We ran HSE06 on P substituting for N (PN) in AlN (spin-polarized, total moment 1 μB at charge state +1 and 0 μB at charge state 0) and found that its generalised configuration coordinate offset ΔQ between the +1 and 0 charge states is 1.46 amu^½ Å and its largest atom displacement on changing charge state, +1/0 is 0.21 angstrom. We ran rev-vdW-DF2 on the band of the rock of CH3 bonded to C (the highest in wavenumber of 3 such; one mode per cell) at the reacting site after the step O-HfCl3* + iPrOH → O-HfCl2(OiPr)* + HCl (earlier: HfCl4 binds at O-H and loses Cl as HCl) on α-cristobalite SiO2(101) with a single-silanol density of 4.9 nm⁻² (cell area 1.6 nm²) (remark: not checked against measurements; the product may have lower forms) and found that its IR band intensity per simulation cell (electric field along the surface normal) is 0.0 km/mol. We ran r2SCAN+rVV10//rev-vdW-DF2 on the breakup of surface-bound (CH3)2NNH2 into adsorbed N(CH3)2 and NH2 fragments on the (111) face of iridium already carrying 2.9 CH2CHCH2 per square nanometer (surface cell area 1.03 nm²) (remark: the same calculation in rev-vdW-DF2 missed its lab check on clean surfaces' barriers; the layer rearranges into a higher form than its reference, and a lower one may exist) and found that its E_TS − E_IS, with the adsorbed reactant as initial state is 0.27 eV and its change in transition-state energy from the clean surface, with both energies relative to the gas is 0.80 eV. When diffusion of interstitial Cr in RhSi (Pnma, #62) (lattice parameters b < a < c) is calculated with r2SCAN, the Bader charge on Cr in the most stable configuration is 0.60 e, the μ(Cr) in the lowest-energy state is 2.15 Bohr magnetons, the ΔV_rel (ground state) is 17.4 Å3, the shortest Cr-Si distance in the lowest-energy state is 2.23 angstrom and the shortest Cr-Rh distance in the lowest-energy state is 2.46 angstrom. We ran r2SCAN molecular dynamics on one impact of a neutral 5 eV Cl atom on m-HfO2(-111) fluorinated to 18.3 F atoms/nm² (0° incidence (along the normal), aimed 0.1 Å from the top Hf atom, passing an F 1.8 Å above the top at 0.54 Å and an Hf at the top at 0.10 Å, slab temperature 0 K, depths from the uppermost host atom, positive into the slab) (remark: the total energy wasn't well conserved; one trajectory, not a mean) and found that its projectile KE after 104.8 fs is 0.53 eV, its projectile KE after 140.8 fs is 0.50 eV, its projectile KE after 249.6 fs is 0.63 eV, its projectile KE after 363.6 fs is 0.47 eV, its projectile KE after 441.6 fs is 0.44 eV and its projectile KE after 567.6 fs is 0.39 eV. We ran HSE06 on r2SCAN geometries on an O atom (bonded to 4 Zn; 3.33 Å from the defect) at an O vacancy (charge +2; the missing O was bonded to 1 In and 3 Zn; nearest metals Zn at 2.2 Å, In at 2.3 Å, Zn at 2.3 Å, Zn at 2.9 Å and Zn at 3.7 Å) in a-InGaZnO (In:Ga:Zn = 5:1:6) (remark: such values missed their lab check; a learned potential made the glass; includes a lasting rearrangement of the glass; the sign means little, as η is near 1) and found that its C_Q (e²qQ/h) of ¹⁷O is 1.58 MHz. We ran rev-vdW-DF2 on Ti(CH3NCH2)(N(CH3)2) adsorbed on Si/Ti-terminated Ti5Si3(0001) (remark: the program warned about an electronic state) and found that its d(Ti_ads–Si_surf), shortest is 2.48 angstrom, its minimum Ti-Ti bond length between adsorbate and surface is 2.70 angstrom, its d(C_ads–Ti_surf), shortest is 2.28 angstrom, its d(H_ads–Ti_surf), shortest is 2.11 angstrom, its d(N_ads–Ti_surf), shortest is 2.13 angstrom and its longest Ti–N bond in the adsorbed species is 2.12 angstrom. When the reactant complex of the gas-phase protolysis W(OH)3Cl3 + H2O → W(OH)4Cl2 + HCl (singlet) is calculated with ωB97X-D3(BJ), the length of the W–Cl bond that is cleaved in the reaction is 2.42 angstrom, the W–Cl Mayer BO (bond cleaved in the reaction) is 0.80, the length of the H–O bond that is cleaved in the reaction is 0.98 angstrom, the H–O Mayer BO (bond cleaved in the reaction) is 0.95, the r(W–O) for the bond made in the reaction is 3.88 angstrom and the W-O Mayer bond order (bond formed by the reaction) is 0.02. We ran r2SCAN on interstitial Nb in amorphous Ir45Ta55 (relaxed from the largest voids, site-averaged) (remark: a learned potential made the glass) and found that its Bader charge of Nb at the saddle point of the lowest-barrier hop is 0.74 e, its QTAIM atomic volume of Nb at the saddle point of the hop with the smallest migration barrier is 14.9 Å3, its m_Nb at the transition state (TS) of the lowest-barrier hop is 0 Bohr magnetons and its distance between Nb and the closest neighboring atom at the saddle point of the lowest-barrier jump is 2.54 angstrom. When an N atom (in C8H23HfN4; bonded to 2 C and Hf; N-C 1.45 Å, N-Hf 2.03 Å) of reacted Hf(NMe2)4 (split into C8H23HfN4 (on C) and H (on C)) on bare diamond(100), with symmetric dimers (2×1) (coverage 0.99 per nm²) is calculated with r2SCAN ΔSCF on r2SCAN+rVV10 geometries (remark: its lab check passed, but had no case like this; other products may be lower), the binding energy E_b of the nitrogen 1s level with respect to the vacuum level of the surface without adsorbates (calibrated to one measured line) is 403.35 eV. We ran RPBE on r2SCAN geometries on Be migration by the vacancy mechanism in Mo3Al (Pm-3n) (starting from Be on Mo's site and a vacancy of Mo, whose lowest pair has Be moved to Al's site) (remark: the same calculation in r2SCAN missed its lab check; an upper bound) and found that its Q at fixed vacancy concentration is 1.91 eV. We ran r2SCAN on HSE06 geometries on Cl substituting for C paired with an interstitial F atom (Cl_C–F_i) in 4H-SiC (P6_3mc, #186) (4H polytype, charge -1, spin 1/2, on the hexagonal site of C, about C1 symmetry, nucleus: Cl with 3 Si at 2.03 to 2.53 Å and 1 F at 2.20 Å, part of the defect, 2.53 Å from the atom with the most spin) (remark: the sign means little, as η is near 1) and found that its ³⁵Cl quadrupole coupling constant is 14.5 MHz.